Computed values

Si(111) with one F on each top Si atom, etch step (*Si)SiF3 + HF(g) → *SiH + SiF4(g) (HF breaking the last Si-Si back bond; once the site has reacted with 2 F2), cell area 1.15 nm²; transition-state theory on ωB97M-V//r2SCAN+rVV10 with a CCSD(T) cluster correction (remark: r2SCAN+rVV10 missed its lab check on barriers; a lower path may exist; an adsorbed atom starts beneath the surface); log10 of the rate in s⁻¹ at which a free site reacts over the barrier with the gas at 1 Torr, 25 °C -24.3; log10 of the rate in s⁻¹ at which a free site reacts over the barrier with the gas at 1 Torr, 250 °C -12.7; log10 of the rate in s⁻¹ at which a free site reacts over the barrier with the gas at 1 Torr, 600 °C -6.5; log10 of the first-order rate constant in s⁻¹ for reaction of the adsorbed reactant at 25 °C -17.4; log10 of the first-order rate constant in s⁻¹ for reaction of the adsorbed reactant at 250 °C -4.6
OH-terminated α-cristobalite SiO2(101), 4.9 single SiOH/nm², reaction O-Sn(NMe2)3* + H → O-Sn(NMe2)2* + HNMe2 (ligand's removal by a hydrogen atom; following O-H* + Sn(NMe2)4 → O-Sn(NMe2)3* + HNMe2; the grafted Sn is bonded to one O of the surface), surface supercell of 1.63 nm²; transition-state theory on HSE06-D3(BJ)//r2SCAN+rVV10 with a ωB97M-V cluster correction (remark: not checked against measurements; a barrierless path may exist; a lower path may exist); decadic logarithm of the rate per available site in 1/s, from the gas phase over the barrier, at 1 Torr and 200 °C 2.8; decadic logarithm of the rate per available site in 1/s, from the gas phase over the barrier, at 1 Torr and 300 °C 3.2; decadic logarithm of the rate per available site in 1/s, from the gas phase over the barrier, at 1 Torr and 400 °C 3.4
H-terminated Si0.5Ge0.5(001)-(2×1) apart from the reaction site, reaction SiH2Cl2(g) → SiH2Cl* + Cl* (dissociative adsorption) at the two atoms of one dimer (bare Si and bare Si), surface supercell of 2.46 nm²; transition-state theory on r2SCAN+rVV10 (remark: this method missed its lab check on barriers; one random arrangement of the alloy); decadic logarithm of the rate per available site in 1/s, from the gas phase over the barrier, at 1 Torr and 400 °C 2.7; decadic logarithm of the rate per available site in 1/s, from the gas phase over the barrier, at 1 Torr and 600 °C 2.5; decadic logarithm of the rate per available site in 1/s, from the gas phase over the barrier, at 1 Torr and 800 °C 2.3; decadic logarithm of the rate per available site in 1/s, from the gas phase over the barrier, at 1 Torr and 1000 °C 2.3; log₁₀ of the first-order rate constant for reaction from the adsorbed state, in s⁻¹, at 400 °C 10.9; log₁₀ of the first-order rate constant for reaction from the adsorbed state, in s⁻¹, at 600 °C 11.1